Simulation summary

compound & space group & system & functional & remark & result \\
\hline
Mg₂VO₃ & I4/mmm, #139 & - & HSE06 & - & calculated minimum direct energy gap 3.71 eV \\
Ni3SnGe2 & Immm & slab: large & RPBE & +0.93 eV and +0.92 eV on other faces & ΔE_H* − ΔE_Cl* (RPBE) 0.29 eV \\
Ru₃Nb₄O₁₄ & P4₂/mnm, #136 & - & SCAN & - & volumetric mass density 6.30 g/cm³; density of states at the Fermi level 0.18 per eV per atom \\
Sr₄YBi₂AlO₁₂ & R3̄, #148 & - & r²SCAN+rVV10 & - & net magnetization 0.00 μ_B/atom \\
LiNi5Zn2GeAs & R3m & - & HSE06 & - & calculated band gap 0.00 eV \\
Fe₆GeSb₃ & Cmcm, #63 & - & r²SCAN & with most of the surface rearranged & elongation of the equilibrium morphology 1; particle flatness (Wulff model) 1.15; Wulff area fraction of the main facet family 24 %; average surface energy γ_avg of the Wulff particle 0.82 J/m2; energy of formation for a particle 5 nanometres in size 0.233 eV per atom; degree of sphericity of the equilibrium crystal habit 0.95 \\
AlTaN2 & P63/mmc & interstitial H & a hydrogen-like model (on r²SCAN's band mass) & a hydrogen-like estimate & depth of the donor charge transition level from the CBM 0.02 eV; deepest defect level measured from the nearest band edge 0.02 eV \\
SrAu₂O₄ & I4₁/a, #88 & - & an optimally tuned hybrid with spin-orbit coupling & - & calculated band gap 3.48 eV \\
LiMgB₁₃C & Ima2, #46 & - & r²SCAN & - & heat of formation -0.22 eV per atom \\
CsPt₂Se₃ & R3̄m, #166 & (0001) facet & r²SCAN & - & IP 3.29 eV \\
Cu6IrO8 & C2/m & - & r²SCAN & - & calculated band gap 0.00 eV \\
Mg₂RuO₄ & P4₁22, #91 & - & HSE06 & - & calculated minimum direct energy gap 1.14 eV; calculated Eg^SOC 1.03 eV \\
MnNi₃ & P6₃/mmc, #194 & - & r²SCAN & - & volumetric mass density 8.54 g/cm³; decomposition energy ΔEd (compound minus competing phases) 32 meV atom⁻¹; cohesive energy Ec 4.47 eV per atom; density of states at the Fermi level 0.65 per eV per atom \\
Ca₂Sc₂O₅ & P3̄m1, #164 & - & r²SCAN+rVV10 & - & V/N 12.3 Å³/atom \\
YAsO4 & Cmcm & - & r²SCAN & - & net magnetization 0.00 μ_B/atom \\
La12CuNi5O24 & P-1 & - & r²SCAN+U & - & heat of formation -3.02 eV per atom \\
CaCd₂BeTe₄ & I4̄, #82 & - & r²SCAN+rVV10 & - & net magnetization 0.00 μ_B/atom \\
GdY₂Sc₃O₆(O₂)₃ & P1, #1 & - & HSE06 & - & calculated band gap 5.37 eV \\
In3GaO6 & Ia-3 & - & DD-RSH-CAM with spin-orbit coupling & - & calculated band gap 3.81 eV \\
SrRu₂O₈ & I4̄, #82 & - & r²SCAN & - & maximum on-site magnetic moment 0.39 μB; μ_0M_s 0.13 T; energy of the lowest non-ferromagnetic order relative to the ferromagnetic state 4 meV per magnetic atom \\
Hg2(S2)(SO4) & P21/m & - & G0W0 from r²SCAN & - & calculated G₀W₀ gap 3.65 eV \\
Lu₇AgGe₄O₂₀ & P1, #1 & - & r²SCAN & - & net magnetization 0.00 μ_B/atom \\
LiSbTe₂ & R3̄m, #166 & - & r²SCAN+rVV10 & - & volumetric mass density 5.68 g/cm³; decomposition energy ΔEd (compound minus competing phases) 21 meV atom⁻¹; cohesive energy Ec 2.86 eV per atom \\
Pt₂Zn & P2/m, #10 & - & r²SCAN & - & net magnetization 0.00 μ_B/atom \\